DFT results

Crystal, Method, Remark, Result
amorphous In-Ge-O (cation ratio In:Ge = 92:8), r²SCAN with HSE06's shift, a learned potential made the glass, refractive index at 633 nm 2.131
amorphous Zn-Mg-Ga-O (cation ratio Zn:Mg:Ga = 80:11:9), r²SCAN+rVV10, a learned potential made the glass, density 5.181 g/cm³; Young's modulus 93.6 GPa; mean coordination of the cations 4.16; mean bond length 1.975 Å; formation energy -1.72 eV/atom
amorphous silicon lanthanum boron oxide (Si₀.₅La₀.₃₄B₀.₁₆O₁.₇₅), r²SCAN+rVV10, a learned potential made the glass, density 3.945 g/cm³; Young's modulus 67.6 GPa; mean coordination of the cations 4.96; mean bond length 2.042 Å; formation energy -3.22 eV/atom
amorphous (Hf₀.₅₃Ti₀.₁₉Ge₀.₁₇Zr₀.₁₁)O₂, r²SCAN+rVV10, a learned potential made the glass, density 7.198 g/cm³; Young's modulus 131 GPa; mean coordination of the cations 5.94; mean bond length 2.043 Å; formation energy -3.30 eV/atom
amorphous tin indium tungsten aluminum oxide (Sn₀.₅₃In₀.₂W₀.₁₈Al₀.₀₉O₂.₀₃₅), r²SCAN+rVV10, a learned potential made the glass, density 6.504 g/cm³; Young's modulus 113 GPa; mean coordination of the cations 5.64; mean bond length 2.032 Å; formation energy -1.97 eV/atom
amorphous Ge35Se65, hybrid DFT (HSE06), a learned potential made the glass, calculated gap without tail states 2.15 eV
amorphous La₃₃.₄Al₇.₈O₅₂.₉N₅.₉, r²SCAN with HSE06's shift, a learned potential made the glass, calculated Tauc gap 3.57 eV; refractive index at 633 nm 2.100
amorphous boron calcium oxide (B₀.₆₉Ca₀.₃₁O₁.₃₄₅), r²SCAN with HSE06's shift, a learned potential made the glass, calculated Tauc gap 6.81 eV; refractive index at 633 nm 1.622
amorphous Sb24Si11.5Se64.5, r²SCAN+D3, a learned potential made the glass, formation energy -0.255 eV/atom
amorphous aluminum silicon calcium oxide (Al₀.₆₉Si₀.₂₃Ca₀.₀₈O₁.₅₇₅), DFT (r2SCAN), a learned potential made the glass, static dielectric constant 7.30
amorphous Zr₂₅.₃Al₁₀.₈Hf₄O₂₉.₉N₂₉.₉, DFT (r2SCAN), a learned potential made the glass, static dielectric constant 25.0
amorphous niobium tantalum lanthanum oxide (Nb₀.₅₆Ta₀.₂₉La₀.₁₅O₂.₃₅), DFT (r2SCAN), a learned potential made the glass, static dielectric constant 20.3